Within r2SCAN, ordered Si₀.₅Ge₀.₂₅Sn₀.₂₅ (Fmm2) (ε_[010] = -1.5%, uniaxial) is found to have an E_strained − E_unstrained of 1.521 meV per atom and a σ_uniaxial (tensile > 0) of -1.183 GPa.
zinc blende ZnS (ε_[001] = +3%, uniaxial) was studied in Stillinger-Weber (force field), where its E_strained − E_unstrained equals 2.838 meV per atom and its σ_uniaxial (tensile > 0) equals 1.551 GPa.
zinc blende gallium phosphide (+1.5% isotropic strain within the (001) plane) was studied in GFN1-xTB (tight binding), where its E_strained − E_unstrained equals 3.261 meV per atom and its average in-plane stress (σ_xx + σ_yy)/2 (tensile > 0) equals 1.519 GPa.
TiMoN₂ (Imm2) (-2.4% isotropic strain within the (001) plane) was studied in PET-MAD-S 1.6 (machine-learned potential), where its E_strained − E_unstrained equals 22.20 meV per atom and its average in-plane stress (σ_xx + σ_yy)/2 (tensile > 0) equals -15.45 GPa.
Within PBEsol, MgO (Fm-3m) (-2.4% biaxial strain in the (001) plane) is found to have an E_strained − E_unstrained of 12.15 meV per atom and an average in-plane stress (σ_xx + σ_yy)/2 (tensile > 0) of -9.120 GPa.
Within PET-OMat-S (machine-learned potential), Ti2CSn MAX phase (P63/mmc) (+2% uniaxial strain along [0001]) is found to have an E_strained − E_unstrained of 4.126 meV per atom and a σ_uniaxial (tensile > 0) of 4.205 GPa.
Within rigid-ion Morse (force field), Li₂O (lithium oxide) (Fm3̄m) (+2.25% shear deformation between [001] and [110]) is found to have an E_strained − E_unstrained of 0.876 meV per atom and a shearing stress (τ) of 1.515 GPa.
NaN₃ (sodium azide) (R3̄m) (+0.8% isotropic strain within the (0001) plane) was studied in r2SCAN, where its E_strained − E_unstrained equals -0.042 meV per atom and its average in-plane stress (σ_xx + σ_yy)/2 (tensile > 0) equals 0.313 GPa.